First-principles data

* LaAu2Zn3 (P6/mmm): r²SCAN DOS(E_F) (with SOC) 0.55 per eV per atom
* Hf4NiCuSb2 (Pm): r²SCAN DOS(E_F) (with SOC) 0.63 per eV per atom
* Tm2Pt (Pnma): r²SCAN DOS(E_F) (with SOC) 0.84 per eV per atom
* ScHfB4 (Immm): r²SCAN DOS(E_F) (with SOC) 0.18 per eV per atom, atomization energy per atom with SOC 6.80 eV/atom
* Pd4Au3Ge (I4/mmm): r²SCAN DOS(E_F) (with SOC) 0.42 per eV per atom
* Au12In3Sn (Pmm2): r²SCAN DOS(E_F) (with SOC) 0.30 per eV per atom
* ZrSn2 (P6222): r²SCAN DOS(E_F) (with SOC) 0.43 per eV per atom
* BaIn2GaSn (Imm2): r²SCAN DOS(E_F) (with SOC) 0.26 per eV per atom
* La2IrGa2 (C2/m): r²SCAN DOS(E_F) (with SOC) 0.78 per eV per atom
* Ta2VW3 (P4/mmm): r²SCAN DOS(E_F) (with SOC) 0.82 per eV per atom, atomization energy per atom with SOC 7.14 eV/atom
* ZnHf6N3 (P21/m): r²SCAN DOS(E_F) (with SOC) 0.45 per eV per atom, atomization energy per atom with SOC 6.40 eV/atom
* Ti5In2Bi (I4/mmm): r²SCAN DOS(E_F) (with SOC) 0.64 per eV per atom
* MgHf3N (Cmcm): r²SCAN DOS(E_F) (with SOC) 0.52 per eV per atom, atomization energy per atom with SOC 5.66 eV/atom
* LiTl3Sb2Se6 (C2/m): r2SCAN+rVV10 DOS(E_F) (with SOC) 0.38 per eV per atom
* Ca2AuSn3 (Fmmm): r²SCAN DOS(E_F) (with SOC) 0.32 per eV per atom
* Cr2NiPt6 (Fmmm): r²SCAN DOS(E_F) (with SOC) 0.70 per eV per atom, atomization energy per atom with SOC 5.01 eV/atom
* V4WFe (P4/mmm): r²SCAN DOS(E_F) (with SOC) 0.69 per eV per atom, atomization energy per atom with SOC 5.20 eV/atom
* AuBi2 (P-3m1): r2SCAN+rVV10 DOS(E_F) (with SOC) 0.42 per eV per atom
* HfPt6In (P4/mmm): r²SCAN DOS(E_F) (with SOC) 0.50 per eV per atom
* Pd5Au4In (P4/mmm): r²SCAN DOS(E_F) (with SOC) 0.30 per eV per atom
* Nb5WMo4 (P4/mmm): r²SCAN DOS(E_F) (with SOC) 0.57 per eV per atom
* Ca3Cu6Sn5 (Immm): r²SCAN DOS(E_F) (with SOC) 0.36 per eV per atom
* Sc6CrSb2 (P-62m): r²SCAN DOS(E_F) (with SOC) 0.28 per eV per atom
* ThAsS (P4/nmm): r²SCAN DOS(E_F) (with SOC) 0.34 per eV per atom